{"formula": "amorphous SiO2 surface with 4.1 OH groups per square nanometer", "case": "reaction O-H* + O-Mg(EtCp)* → (O)2Mg* + EtCpH (later ligand exchange; following O-H* + Mg(EtCp)2 → O-Mg(EtCp)* + EtCpH; the grafted Mg is bonded to one O and one OH of the surface), simulation cell of area 1.45 nm²", "xc": "r²SCAN+rVV10", "remark": "one patch of a glass that a learned potential made", "calculated gap of the thin slab with its surface states (after the step, with any gaseous product gone) [eV]": 4.73}
{"formula": "bare GaP(110)", "case": "etch step *PH2 + *PH → *P + PH3(g) (PH3 forming from PH2 and a neighbouring PH; once the site has reacted with 3 HCl), 1.25 nm² cell", "xc": "HSE06-D3(BJ)//r²SCAN+rVV10", "remark": "its k-points omit Γ, so the gap may be too wide; the product's form varies between like surfaces", "calculated gap of the thin slab with its surface states (after the step, with any gaseous product gone) [eV]": 2.21, "highest occupied level of the slab (after the step, with any gaseous product gone, relative to vacuum) [eV]": -6.96, "lowest unoccupied level of the slab (after the step, with any gaseous product gone, relative to vacuum) [eV]": -4.74}
{"formula": "hydroxylated monoclinic HfO2(-111) surface bearing 2.3 terminal OH and 2.3 bridging OH per nm²", "case": "reaction O-H* + TiF4 → O-TiF3* + HF (first ligand exchange), simulation cell of area 1.31 nm²", "xc": "HSE06-D3(BJ)//r²SCAN+rVV10", "calculated gap of the thin slab with its surface states (before the step) [eV]": 5.93, "highest occupied level of the slab (before the step, relative to vacuum) [eV]": -7.76, "lowest unoccupied level of the slab (before the step, relative to vacuum) [eV]": -1.83, "calculated gap of the thin slab with its surface states (at the transition state) [eV]": 4.81, "calculated gap of the thin slab with its surface states (after the step, with any gaseous product gone) [eV]": 5.31, "highest occupied level of the slab (after the step, with any gaseous product gone, relative to vacuum) [eV]": -8.37}
{"formula": "a-Si3N4 with 4.3 NH2/nm² and 4.3 NH/nm²", "case": "etch step (*N)SiF3 + HF(g) + HF(g) → *NH + HF(g) + SiF4(g) (HF breaking the last Si-N back bond, with a second HF as the proton's relay; once the site has reacted with 2 HF), at the silicon atom originally bound to fluorine at 1.57, 1.58 and 1.59 Å and to nitrogen at 1.68 Å, with the 1.68 Å bond being cleaved, 1.16 nm² slab model", "xc": "HSE06-D3(BJ)//r²SCAN+rVV10", "remark": "its edge-sharing tetrahedra may be unusually reactive; one patch of a glass that a learned potential made; one site of one small amorphous model; the reference surface relaxed to a lower form; the surface is metastable, as it has a lower form", "calculated gap of the thin slab with its surface states (after the step, with any gaseous product gone) [eV]": 4.49, "highest occupied level of the slab (after the step, with any gaseous product gone, relative to vacuum) [eV]": -5.34, "lowest unoccupied level of the slab (after the step, with any gaseous product gone, relative to vacuum) [eV]": -0.84}
{"formula": "Si(100)(2×1) with two Cl atoms per dimer (one on each Si)", "case": "etch step FNO(g) → F (held as an anion, near the surface but with no covalent bond to it) + NO (near the surface, with no covalent bond to it), with none of the surface's bonds parted, where the NO is held as a cation (the first reaction of FNO near the Si-Si back bond of (*Si)2(*SiCl)SiCl), in-plane cell area of 1.18 nm²", "xc": "HSE06-D3(BJ)//r²SCAN+rVV10", "remark": "its k-points omit Γ, so the gap may be too wide", "calculated gap of the thin slab with its surface states (before the step) [eV]": 1.95, "highest occupied level of the slab (before the step, relative to vacuum) [eV]": -6.55, "lowest unoccupied level of the slab (before the step, relative to vacuum) [eV]": -4.60, "calculated gap of the thin slab with its surface states (with the products adsorbed) [eV]": 1.16}
{"formula": "Si0.5Ge0.5(100)(2×1) with two Cl per dimer (one on each atom)", "case": "etch step (*Ge)(*Si)GeCl2 → the surface without it + GeCl2(g) (GeCl2 leaving; once the site has reacted with 1 HCl), at the Ge that starts bonded to Cl at 2.17, Cl at 2.18, Si at 2.41 and Ge at 2.45 Å, whose 2.41 Å bond breaks, whose 2.45 Å bond breaks, 1.22 nm² cell", "xc": "HSE06-D3(BJ)//r²SCAN+rVV10", "remark": "includes the strain of a crowded layer; its k-points omit Γ, so the gap may be too wide; one random arrangement of the alloy", "calculated gap of the thin slab with its surface states (before the step) [eV]": 1.94, "highest occupied level of the slab (before the step, relative to vacuum) [eV]": -6.61, "lowest unoccupied level of the slab (before the step, relative to vacuum) [eV]": -4.67, "calculated gap of the thin slab with its surface states (after the step, with any gaseous product gone) [eV]": 1.03, "highest occupied level of the slab (after the step, with any gaseous product gone, relative to vacuum) [eV]": -6.59, "lowest unoccupied level of the slab (after the step, with any gaseous product gone, relative to vacuum) [eV]": -5.56}
{"formula": "clean alpha-Al2O3 (1-102)", "case": "etch step COF2(g) → COF (on 1 Al and 1 O) + F (on 1 Al) (COF2 breaking its C-F bond), in-plane cell area of 1.22 nm²", "xc": "HSE06-D3(BJ)//r²SCAN+rVV10", "calculated gap of the thin slab with its surface states (before the step) [eV]": 5.74, "highest occupied level of the slab (before the step, relative to vacuum) [eV]": -7.38, "lowest unoccupied level of the slab (before the step, relative to vacuum) [eV]": -1.64, "calculated gap of the thin slab with its surface states (with the products adsorbed) [eV]": 5.72}
{"formula": "H/Ge(111) at a coverage of one H on every top-layer Ge atom", "case": "etch step (*Ge)2Ge(OH)2 + H2O(g) + NH3(g) → (*Ge)Ge(OH)3 + *GeH + NH3(g) (H2O breaking the Ge-Ge back bond, with NH3 as the proton's relay; once the site has reacted with 1 H2O), in-plane cell area of 1.25 nm²", "xc": "r²SCAN+rVV10", "remark": "its k-points omit Γ, so the gap may be too wide; the saddle covers only a later part of the step", "calculated gap of the thin slab with its surface states (at the transition state) [eV]": 1.37}
{"formula": "bare GaSb(110)", "case": "etch step CH3F(g) → CH3 (on 1 Sb) + F (on 1 Ga) (CH3F breaking its C-F bond), 1.58 nm² cell", "xc": "HSE06-D3(BJ)//r²SCAN+rVV10", "remark": "its k-points omit Γ, so the gap may be too wide", "calculated gap of the thin slab with its surface states (before the step) [eV]": 1.67, "highest occupied level of the slab (before the step, relative to vacuum) [eV]": -5.24, "lowest unoccupied level of the slab (before the step, relative to vacuum) [eV]": -3.57, "calculated gap of the thin slab with its surface states (at the transition state) [eV]": 1.65, "calculated gap of the thin slab with its surface states (with the products adsorbed) [eV]": 1.60}
{"formula": "amorphous Si2N2O with 1.7 NH2, 3.4 OH and 3.4 NH per nm²", "case": "reaction NH2* + H2O → OH* + NH3 (surface group's replacement), simulation cell of area 1.18 nm²", "xc": "HSE06-D3(BJ)//r²SCAN+rVV10", "remark": "its edge-sharing tetrahedra may be unusually reactive; one patch of a glass that a learned potential made", "calculated gap of the thin slab with its surface states (after the step, with any gaseous product gone) [eV]": 5.11, "highest occupied level of the slab (after the step, with any gaseous product gone, relative to vacuum) [eV]": -6.44, "lowest unoccupied level of the slab (after the step, with any gaseous product gone, relative to vacuum) [eV]": -1.33}